| formula | symmetry | case | functional | remark | result |
|---|---|---|---|---|---|
| Pd3Cu3In2 | No. 25 | - | BLYP | - | mean density of states in a window of roughly ±0.4 eV centred on EF 0.325 states/eV per atom |
| BiSeI | Pnma | - | DFT (r2SCAN) | doubtful | reciprocal of the direction-averaged inverse hole effective mass 0.976 m_0 |
| K4Na4Si3GeAs8 | C2 | - | DFT (LDA) | doubtful | electron effective mass 0.16 m_0 |
| Ta2NbVTeSe7 | - | nanosheet | RPBE | doubtful: it includes the strain energy of another functional's geometry | alloy formation energy referenced to the corresponding Ta2Nb2TeSe7 and Ta2V2TeSe7 sheets 1.664 meV atom⁻¹ |
| Sc3CoC4(010) surface | No. 71 | 6.4 Å slab | DFT (PBE) | - | work function φ 4.05 eV |
| TiGeSi(100) surface | No. 43 | 6.1 Å slab | DFT (LDA) | - | mean density of states in a window of roughly ±0.4 eV centred on EF 0.787 states/eV per atom |
| Cu2SnBi | No. 187 | - | DFT (PBE) | doubtful | average band velocity magnitude at EF 8.376 10⁵ m/s |
| HfTaS2Te2 | No. 10 | nanosheet, number of layers: 1 | optB86b-vdW | - | work function φ 4.77 eV |